{"compound": "TiNiAs", "space_group": "Pnma", "method": "DFT (r2SCAN)", "crystal density [g/cm3]": 7.38, "signed distance to the hull of all other phases (positive above) [meV atom⁻¹]": -36, "cohesive energy [eV atom⁻¹]": 4.89, "N(EF) [per eV per atom]": 0.65}